| crystal | symmetry | method | result |
|---|---|---|---|
| NaSrCeBr6 | P-31c | r2SCAN+U shifted to the HSE06 gap | index of refraction at 589 nm for light polarized perpendicular to the c-axis 1.68; nc(589 nm) 1.67 |
| HgRh(SO₄)₂ | P1̄, triclinic | r2SCAN shifted to the HSE06 gap | n(589 nm) at 47° from the a axis 1.89; principal refractive index at 589 nm (30° from b) 2.11; refractive index (589 nm, 17° from c) 2.51 |
| Cd4Te3S | Pmn21 | r2SCAN+rVV10 shifted to the HSE06 gap | RI at 589 nm (along a) 2.83; real part of the refractive index for E ∥ b at 589 nm 2.86; nc(589 nm) 2.91 |
| tetraindium tritelluride | Pnnm, orthorhombic | r2SCAN+rVV10 shifted to the HSE06 gap | RI at 589 nm (along a) 4.68; real part of the refractive index for E ∥ b at 589 nm 4.40; nc(589 nm) 4.77 |
| C₁₆H₁₇NSi | P2₁/m, monoclinic | r2SCAN+rVV10 shifted to the HSE06 gap | real part of the refractive index for E ∥ b at 589 nm 1.58; n(589 nm) at 30° from the a axis 1.98; refractive index (589 nm, 36° from c) 2.19 |
| K₂Cu₅(OH)₄Cl₈·2H₂O | Pc, monoclinic | r2SCAN shifted to the HSE06 gap | real part of the refractive index for E ∥ b at 589 nm 1.74; refractive index (589 nm, 36° from c) 1.80; n(589 nm) at 38° from the a axis 1.87 |
| K₄VBr₆ | R3̄c, rhombohedral | r2SCAN+U+rVV10 shifted to the HSE06 gap | index of refraction at 589 nm for light polarized perpendicular to the c-axis 1.73; nc(589 nm) 1.74 |
| RbLi₂Be₂H₇ | Pnma, orthorhombic | r2SCAN shifted to the HSE06 gap | RI at 589 nm (along a) 1.67; real part of the refractive index for E ∥ b at 589 nm 1.68; nc(589 nm) 1.66 |
| C17H21N | P-1 | r2SCAN+rVV10 shifted to the HSE06 gap | refractive index (589 nm, 15° from c) 1.62; n(589 nm) at 28° from the a axis 1.75; principal refractive index at 589 nm (34° from b) 1.82 |
| C₁₄H₁₄IN₃O₃S | P1̄, triclinic | r2SCAN+rVV10 shifted to the HSE06 gap | n(589 nm) at 29° from the a axis 1.69; refractive index (589 nm, 34° from c) 1.81; principal refractive index at 589 nm (41° from b) 2.14 |
| FrFeSe2 | C2/c | r2SCAN+rVV10 shifted to the HSE06 gap | real part of the refractive index for E ∥ b at 589 nm 2.42; n (λ = 589 nm, E nearly ⊥ bc) 2.45; refractive index (589 nm, 4° from c) 2.84 |
| NaTi2O2(AsO4) | C2/c | r2SCAN shifted to the HSE06 gap | n(589 nm) at 23° from the a axis 1.95; real part of the refractive index for E ∥ b at 589 nm 1.96; refractive index (589 nm, 41° from c) 2.14 |
| Cu2SO4 | Fddd | r2SCAN+rVV10 shifted to the HSE06 gap | RI at 589 nm (along a) 2.01; real part of the refractive index for E ∥ b at 589 nm 1.86; nc(589 nm) 1.95 |
| La₂CuTiS₅ | Cmc2₁, orthorhombic | r2SCAN shifted to the HSE06 gap | RI at 589 nm (along a) 3.44; real part of the refractive index for E ∥ b at 589 nm 3.62; nc(589 nm) 3.25 |
| RbNa₂Ag₃As₂ | R3̄m, rhombohedral | r2SCAN+rVV10 shifted to the HSE06 gap | index of refraction at 589 nm for light polarized perpendicular to the c-axis 3.69; nc(589 nm) 3.86 |
| Fr₂NiH₄ | P4₂/mnm, tetragonal | r2SCAN shifted to the HSE06 gap | index of refraction at 589 nm for light polarized perpendicular to the c-axis 1.81; nc(589 nm) 1.79 |
| barium calcium tungstate | I4/m, tetragonal | r2SCAN shifted to the HSE06 gap | index of refraction at 589 nm for light polarized perpendicular to the c-axis 2.10; nc(589 nm) 2.11 |
| NaAlMo2O8 | C2/c | r2SCAN shifted to the HSE06 gap | n (λ = 589 nm, E nearly ⊥ bc) 1.93; real part of the refractive index for E ∥ b at 589 nm 1.95; refractive index (589 nm, 3° from c) 1.97 |
| KLiTe | P4/nmm, tetragonal | r2SCAN+rVV10 shifted to the HSE06 gap | index of refraction at 589 nm for light polarized perpendicular to the c-axis 2.22; nc(589 nm) 2.23 |
| La₂CuTiO₆ | P2₁/c, monoclinic | r2SCAN shifted to the HSE06 gap | n(589 nm) at 55° from the a axis 2.21; real part of the refractive index for E ∥ b at 589 nm 2.24; refractive index (589 nm, 19° from c) 2.25 |
| CdGaWO5 | C2/c | r2SCAN+U shifted to the HSE06 gap | real part of the refractive index for E ∥ b at 589 nm 2.26; n(589 nm) at 50° from the a axis 2.31; refractive index (589 nm, 22° from c) 2.36 |
| MgAtBr | C2/m, monoclinic | r2SCAN shifted to the HSE06 gap + SOC | n(589 nm) at 17° from the a axis 2.13; refractive index (589 nm, 39° from c) 2.17; real part of the refractive index for E ∥ b at 589 nm 2.21 |
| CsErZnTe3 | Cmcm | r2SCAN+rVV10 shifted to the HSE06 gap | RI at 589 nm (along a) 2.91; real part of the refractive index for E ∥ b at 589 nm 2.61; nc(589 nm) 2.85 |
| Cs3NaGe4 | Cmcm | r2SCAN shifted to the HSE06 gap | RI at 589 nm (along a) 4.28; real part of the refractive index for E ∥ b at 589 nm 3.53; nc(589 nm) 3.63 |